Computed values

With r2SCAN meta-GGA, we obtain for Mo2RuB2 [No. 58] a crystal density of 9.49 g/cm^3, a formation energy ΔE_cp relative to the most competing phases of 15 meV/atom, a crystal binding energy relative to isolated atoms of 6.39 eV per atom and a DOS at E_F of 0.64 per eV per atom.

With r2SCAN meta-GGA, we obtain for CaSc2Ti2Rh5 [No. 123] a volume per atom of 16.6 Å^3/atom.